First-principles data

According to rVV10, Mn₃LiS₄F₂ in P3̄m1 has a total magnetic moment per atom of 1.19 μ_B/atom.
At the r2SCAN meta-GGA level, CoPtAl2 in Pmc21 (on the lattice of CoCuAl2) shows a total magnetic moment per atom of 0.29 μ_B/atom.
According to r2SCAN meta-GGA, the Ir-Ni-Cu compound IrNiCu in P3m1 (lattice parameters set to CoNiCu values) has a total magnetic moment per atom of 0.29 μ_B/atom.
According to r2SCAN+SOC, magnesium vanadium oxide (Mg₃VO₄) in P2/c (-3.6% (100) biaxial strain) has a total magnetic moment per atom of 0.00 μ_B/atom.
According to HSE06 hybrid DFT, the Co-Cu-In compound CoCu₂In₂ in P3m1 (at 16 GPa) has a total magnetic moment per atom of 0.32 μ_B/atom.
According to DFT-LDA, Na3MnH6 in R-3 has a total magnetic moment per atom of 0.20 μ_B/atom.
At the r2SCAN meta-GGA level, yttrium manganese ruthenium silicide (Y₂MnRu₃Si₄) in C222 shows a total magnetic moment per atom of 0.26 μ_B/atom.
At the HSE06 hybrid DFT level, niobium tungsten titanium carbide (NbW₄TiC₆) in P6̄m2 shows a total magnetic moment per atom of 0.07 μ_B/atom.
At the DFT (PBEsol) level, the Co-Mn compound CoMn₈ in I4/mmm (lattice parameters set to CoNi₈ values) shows a total magnetic moment per atom of 0.07 μ_B/atom.
At the r2SCAN meta-GGA level, the Co-Ir compound Co₅Ir in C2/m shows a total magnetic moment per atom of 1.73 μ_B/atom.
At the r2SCANh level, cesium calcium manganese bromide (Cs₂CaMnBr₆) in P3̄m1 shows a total magnetic moment per atom of 0.50 μ_B/atom.
According to HSE06 hybrid DFT, potassium sodium copper fluoride (K₂NaCuF₆) in Fm3̄m has a total magnetic moment per atom of 0.20 μ_B/atom.